First-principles data

Te (R-3) by PET-OMAD-S (machine-learned potential) → softest optical mode frequency at q = 0 (negative if unstable) 65.46 cm-1
antiperovskite Er3InN by LDA (VWN) → density of states N(E) averaged over approximately EF ± 0.2 eV 7.299 states/eV per atom, spin polarization near the Fermi level -95.14 %, maximum site-projected spin moment 2.514 μB
PbHgSeTe (Cm) by SevenNet-l3i5 (machine-learned potential) → E_form -0.3 eV/atom
Y2ZnIn (Fm-3m), +1.5% biaxial strain in the (110) plane, other dimensions held by HSE06 (remark: without LO-TO splitting) → highest Γ-point phonon frequency 148 cm-1